DFT results

r²SCAN+SOC gives positive charge carriers (holes) in TaLaBa2O6 [R-3] a thermopower at 600 K for a doping level of 1e+18 cm⁻³ of 851 μV/K, a thermopower at 600 K for a doping level of 1e+19 cm⁻³ of 653 μV/K, a thermopower at 600 K for a doping level of 1e+20 cm⁻³ of 454 μV/K and a thermopower at 600 K for a doping level of 1e+21 cm⁻³ of 258 μV/K.
r²SCAN+SOC predicts that positive charge carriers (holes) in Ta3O6N [Cm] has a thermopower at room temperature for a doping level of 1e+18 cm⁻³ of 663 μV/K, a thermopower at room temperature for a doping level of 1e+19 cm⁻³ of 465 μV/K, a thermopower at room temperature for a doping level of 1e+20 cm⁻³ of 268 μV/K and a thermopower at room temperature for a doping level of 1e+21 cm⁻³ of 75 μV/K.